Ca4LiNaSb2O2 [P4/mmm, no. 123] by HSE06 with spin-orbit coupling where it matters, over all directions => CBM effective mass 0.21 mₑ
chalcopyrite BeSiAs2 by HSE06 with spin-orbit coupling where it matters, over all directions => CBM effective mass 0.36 mₑ
Sr8As5Br [I-4] by HSE06 with spin-orbit coupling where it matters, over all directions => CBM effective mass 0.24 mₑ
O1-NiO2 by r2SCAN+U+rVV10, without spin-orbit coupling, over all directions => CBM effective mass 0.89 mₑ
HgB2Se2 [R-3m] by HSE06 with spin-orbit coupling where it matters, over all directions => CBM effective mass 0.08 mₑ
chalcopyrite-type ZnGeP2 by r2SCAN, without spin-orbit coupling => CBM effective mass 0.41 mₑ
Zn3In2F8 (zinc indium fluoride) [C2/m, no. 12] by r2SCAN+rVV10, without spin-orbit coupling, over all directions => CBM effective mass 0.76 mₑ
Zn3AsI3 [Pmm2, no. 25] by r2SCAN+rVV10, without spin-orbit coupling => CBM effective mass 0.20 mₑ
LiBeSb (lithium beryllium antimonide) [P63mc, no. 186] by HSE06 with spin-orbit coupling where it matters => CBM effective mass 0.35 mₑ
TlPbF3 (thallium lead fluoride) [Pnma, no. 62], carriers: both by HSE06 with spin-orbit coupling where it matters => CBM effective mass 0.69 mₑ
Mg2TiS4 (magnesium titanium sulfide) [Cmmm, no. 65] by HSE06 with spin-orbit coupling where it matters, over all directions => CBM effective mass 0.60 mₑ
AlGaGeSiAs2 [P3m1, no. 156] by HSE06 with spin-orbit coupling where it matters, over all directions => CBM effective mass 0.35 mₑ